Simulation summary

[RPBE] nickel, Ge–vacancy pair moving on the Ni sublattice, path: the lowest for long-range travel (remark: this method missed its lab check): lowest principal value of the saddle's elastic dipole less the ground state's orientation average (positive if it expands the crystal) = -0.5 eV, middle principal value of the saddle's elastic dipole less the ground state's orientation average (positive if it expands the crystal) = 0.3 eV, highest principal value of the saddle's elastic dipole less the ground state's orientation average (positive if it expands the crystal) = 7.1 eV
[hybrid DFT (HSE06)] zinc-blende GaP (space group F-43m), Be migration by the interstitial mechanism, path: the lowest for long-range travel, charge +2 (remark: not checked against measurements): lowest principal value of the saddle's elastic dipole less the ground state's orientation average (positive if it expands the crystal) = -2.4 eV, middle principal value of the saddle's elastic dipole less the ground state's orientation average (positive if it expands the crystal) = -2.3 eV, highest principal value of the saddle's elastic dipole less the ground state's orientation average (positive if it expands the crystal) = 3.0 eV
[hybrid DFT (HSE06)] rutile germania, Co interstitial migration, path: the lowest for long-range travel along one line, charge +3 (remark: a change of spin could lower the barrier; a rival form or path lies close; not checked against measurements): lowest principal value of the saddle's elastic dipole less the ground state's orientation average (positive if it expands the crystal) = -22.7 eV, middle principal value of the saddle's elastic dipole less the ground state's orientation average (positive if it expands the crystal) = 5.7 eV, highest principal value of the saddle's elastic dipole less the ground state's orientation average (positive if it expands the crystal) = 34.6 eV
[hybrid DFT (HSE06)] aluminum arsenide, In interstitial migration, path: the lowest for long-range travel, charge +1 (remark: a rival form or path lies close; not checked against measurements): lowest principal value of the saddle's elastic dipole less the ground state's orientation average (positive if it expands the crystal) = -4.2 eV, middle principal value of the saddle's elastic dipole less the ground state's orientation average (positive if it expands the crystal) = -3.0 eV, highest principal value of the saddle's elastic dipole less the ground state's orientation average (positive if it expands the crystal) = 4.8 eV
[DFT (PBEsol)] bcc tantalum metal, Pd–vacancy pair moving on the Ta sublattice, path: the lowest for long-range travel (remark: this method missed its lab check): lowest principal value of the saddle's elastic dipole less the ground state's orientation average (positive if it expands the crystal) = 0.5 eV, middle principal value of the saddle's elastic dipole less the ground state's orientation average (positive if it expands the crystal) = 3.2 eV, highest principal value of the saddle's elastic dipole less the ground state's orientation average (positive if it expands the crystal) = 3.2 eV
[DFT (r2SCAN)] c-boron nitride, P interstitial migration, path: the lowest for long-range travel, charge +1 (remark: a rival form or path lies close; a doubtful electronic state; not checked against measurements): lowest principal value of the saddle's elastic dipole less the ground state's orientation average (positive if it expands the crystal) = -16.6 eV, middle principal value of the saddle's elastic dipole less the ground state's orientation average (positive if it expands the crystal) = 8.2 eV, highest principal value of the saddle's elastic dipole less the ground state's orientation average (positive if it expands the crystal) = 19.7 eV
[DFT (r2SCAN)] indium(III) phosphide, N interstitial migration, path: the lowest for long-range travel, charge +1 (remark: a change of spin could lower the barrier; a rival form or path lies close; this method missed its lab check): lowest principal value of the saddle's elastic dipole less the ground state's orientation average (positive if it expands the crystal) = -5.0 eV, middle principal value of the saddle's elastic dipole less the ground state's orientation average (positive if it expands the crystal) = -2.4 eV, highest principal value of the saddle's elastic dipole less the ground state's orientation average (positive if it expands the crystal) = 4.3 eV
[DFT (r2SCAN)] cubic yttria (space group No. 206), Mn interstitial migration, path: the lowest for long-range travel, charge +2 (remark: a rival form or path lies close; the supercell may bias an open shell's anisotropy; not checked against measurements): lowest principal value of the saddle's elastic dipole less the ground state's orientation average (positive if it expands the crystal) = -8.3 eV, middle principal value of the saddle's elastic dipole less the ground state's orientation average (positive if it expands the crystal) = 1.6 eV, highest principal value of the saddle's elastic dipole less the ground state's orientation average (positive if it expands the crystal) = 4.2 eV
[hybrid DFT (HSE06)] magnesia, S interstitial migration, path: the lowest for long-range travel within one plane, charge +2 (remark: a rival form or path lies close; not checked against measurements): lowest principal value of the saddle's elastic dipole less the ground state's orientation average (positive if it expands the crystal) = -17.5 eV, middle principal value of the saddle's elastic dipole less the ground state's orientation average (positive if it expands the crystal) = -1.0 eV, highest principal value of the saddle's elastic dipole less the ground state's orientation average (positive if it expands the crystal) = 10.1 eV